Computed values

At the r2SCAN+rVV10 level, layered Sr-doped Pca2₁ ZrO2, Sr on 6.25% of cation sites filling adjacent cation planes ⊥ b in turn, with compensating vacancies on 3.12% of O sites (fully relaxed Zr30Sr2O62 supercell) (remark: not checked against measurements) shows a bulk modulus K (VRH) of 193 GPa and an isotropic aggregate shear modulus, (GV + GR)/2 of 93 GPa.
At the r2SCAN+rVV10 level, polar orthorhombic (Pca21) HfO2 with Zr on 50% of the cation sites (stress-free, one quasi-random Hf16Zr16O64 cell) (remark: not checked against measurements) shows a bulk modulus K (VRH) of 221 GPa and an isotropic aggregate shear modulus, (GV + GR)/2 of 116 GPa.
According to r2SCAN+rVV10, monoclinic (P21/c) ZrO2 with Y on 6.25% of the cation sites, Sc on 6.25% of the cation sites and compensating vacancies on 3.12% of the O sites (stress-free, one quasi-random Zr28Y2Sc2O62 cell) (remark: not checked against measurements) has a bulk modulus K (VRH) of 191 GPa and an isotropic aggregate shear modulus, (GV + GR)/2 of 86 GPa.
At the HSE06 level, Sc/Ta co-substituted Pca2₁ ZrO2 (Sc on 3.12% of cation sites, Ta on 3.12% of cation sites) (zero stress, one Zr30ScTaO64 special quasirandom structure (SQS)) (remark: not checked against measurements) shows a bulk modulus K (VRH) of 206 GPa and an isotropic aggregate shear modulus, (GV + GR)/2 of 109 GPa.